DFT results

Within DFT (r2SCAN), a Ge dopant on an Al site (Ge_Al) in BiRu2AlO6 in #146 (1/4 substitution) is found to have a substitution energy of 3.85 eV.
Within DFT (r2SCAN), Pt3S2Se2Te2 in Cm is found to have a mean density of states in a window of roughly ±0.2 eV centred on EF of 0.248 states/eV per atom.
The (110) surface of CaLa4Ag5 in P4/mmm (7.8 Å film) was studied in PET-MAD-S 1.6 (machine-learned potential), where its surface energy γ equals 0.78 J m-2.
The (10-10) surface of Ga3N2P in P31m (10.2 Å film) was studied in hybrid DFT (HSE06), where its calculated band-gap energy equals 2.23 eV.
A sheet of Zr2TiS6 was studied in HISS, where its CBM depth below vacuum equals 5.25 eV.
An In dopant on a Tl site (In_Tl) in Cs2AgTlF6 in #225 (1/4 substitution) was studied in RS-DDH (remark: doubtful), where its calculated max. energy gap near EF equals 3.266 eV.
Within r2SCAN+rVV10+SOC, YGeBi in #63 is found to have a calculated band-gap energy of 0.00 eV.
Within hybrid DFT (HSE06), the (0001) face of Fe3Si in #194 (slab thickness = 6.1 Å) (remark: doubtful: it includes the strain energy of another functional's geometry) is found to have a surface energy γ of 1.57 J m-2.
Within SCAN+rVV10, In5Al2SiSb6 in #1 (long dopant–dopant distance) (remark: doubtful: it includes the strain energy of another functional's geometry) is found to have an energy change ΔE on forming the pair from isolated defects of 0.099 eV.
Ba2CaLa3Ge3Sn3 in #5 was studied in AM05 (remark: doubtful: it includes the strain energy of another functional's geometry), where its mixing energy relative to CaLaGeSn and BaLaGeSn in the Amm2 structure equals 12.32 meV per atom.
Co12Ni3Pd in #187 was studied in PET-OMat-S (machine-learned potential), where its volume per atom equals 11.1 Å³ per atom.
Within hybrid DFT (HSE06), the (10-10) face of InBiO2 in #194 (slab thickness = 8.7 Å) (remark: doubtful: it includes the strain energy of another functional's geometry) is found to have a surface energy γ of 0.63 J m-2.
Cd3S2Te in #15 was studied in DFT-PBEsol, where its volume per atom equals 22.2 Å³ per atom.
Within hybrid DFT (HSE06), the (110) surface of MgScZnIn in F-43m (7.2 Å film) is found to have a work function φ of 4.09 eV.
Within r2SCAN+rVV10, the (100) face of CaLa2Ni2 in #65 (slab thickness = 8.3 Å) is found to have a mean density of states in a window of roughly ±0.2 eV centred on EF of 0.967 states/eV per atom.
Within DFT-PBEsol, an In dopant on a Cd site (In_Cd) (next to 3 S and 1 Te) in MgCd2STe2 in #156 (1/8 substitution) (remark: doubtful) is found to have a calculated max. energy gap near EF of 0.234 eV.
La4Ni3Bi8 in #115 was studied in DFT (r2SCAN), where its mean density of states in a window of roughly ±0.4 eV centred on EF equals 0.635 states/eV per atom.
The (001) face of PoSe3 in #229 (slab thickness = 17.6 Å) was studied in WC (remark: doubtful: it includes the strain energy of another functional's geometry), where its surface energy γ equals 0.39 J m-2.
Within hybrid DFT (HSE06), Mn substituting for Pt in L10 CoPt in P4/mmm (25% Mn) is found to have a mean density of states in a window of roughly ±0.4 eV centred on EF of 0.351 states/eV per atom, a spin polarisation near the Fermi level of -41.28 %, a net μ_spin per cell of 13.57 μB and a largest single-site spin moment (m_max) of 4.195 μB.
Si substituting for As in BaTaRuAs2 in I-4m2 (1 in 10) was studied in r2SCAN+SOC, where its mean density of states in a window of roughly ±0.4 eV centred on EF equals 0.449 states/eV per atom.
A Bi dopant on a Se site (Bi_Se) (site 2 of 2) in Pb3SSeTe in #156 (1/6 substitution) was studied in DFT (LDA), where its calculated max. energy gap near EF equals 0.218 eV and its calculated energy of the lowest unoccupied state relative to the highest occupied state equals 0.000 eV.
A two-dimensional (2D) nanosheet of ZrSnS3Se in #31 (5-layer) was studied in HSE06+D3, where its calculated band-gap energy equals 0.71 eV.
ordered In0.875Ga0.125Se0.625S0.375 in #156 was studied in PET-OMAD-S+D3(BJ) (machine-learned potential), where its c44 equals 11.39 GPa and its polycrystalline Poisson's ratio ν (Hill average) equals 0.298.
Within DFT (r2SCAN), Ba2TiSnO6 in #123 is found to have a c44 of 115.5 GPa, a polycrystalline Poisson's ratio ν (Hill average) of 0.235, a longitudinal wave speed cL in a polycrystal of 6.883 km/s, a polycrystalline transverse sound velocity of 4.052 km/s and an elastic-constant Debye temperature TD of 562.1 K.